Simulation summary

| crystal | space group | case | functional | remark | result |
|---|---|---|---|---|---|
| RbZn2VMoO8 | C2/c | - | r2SCAN meta-GGA | - | net moment 0.00 μB per atom |
| LiAsTeO6 | R3 | - | r2SCAN meta-GGA | - | bulk modulus 151 GPa |
| Tm7P3S6 | P-31m | - | r2SCAN meta-GGA | - | density 6.49 g/cm³; energy above competing phases 13 meV/atom |
| Na2Zr7N10 | C2/m | temperature: 1600 | PET-MAD, by classical dynamics at 300 K | - | linear thermal expansion at 300 K in dynamics under a universal potential 8.9 10⁻⁶/K |
| Sc2Hf3N6 | C2/m | - | r2SCAN meta-GGA | - | shear modulus 142 GPa; Young's modulus 343 GPa |
| HgBeS2(1 1 0) | I-42d | - | r2SCAN+rVV10 | - | semilocal ionisation energy 6.14 eV; semilocal electron affinity 4.25 eV |
| Ca3SiO | R-3 | - | HSE06 hybrid DFT | - | net moment 0.00 μB per atom |
| Sc27GeN24 | P3m1 | - | r2SCAN meta-GGA | the magnetic order is undecided | largest atomic moment 0.13 μB; magnetisation 0.02 T; size of the spin polarisation at Fermi level 15 % |
| MgPd4 | P213 | (111) surface | r2SCAN meta-GGA | - | surface energy 1.48 J/m² |
| Na6BiNb5F36(0 0 1) | P1 | - | band alignment in G0W0 (on r2SCAN's bands) | from the mean of two unlike faces | ionisation energy by G0W0 13.17 eV; electron affinity by G0W0 at the most stable face 5.81 eV |
| Rb2TeCl4 | I4/mmm | (101) surface | r2SCAN+rVV10 | - | ionization potential 5.12 eV |
| LiMg4GaF12 | I41md | - | r2SCAN meta-GGA | - | density 3.46 g/cm³; energy above competing phases 15 meV/atom; cohesive energy 4.77 eV/atom |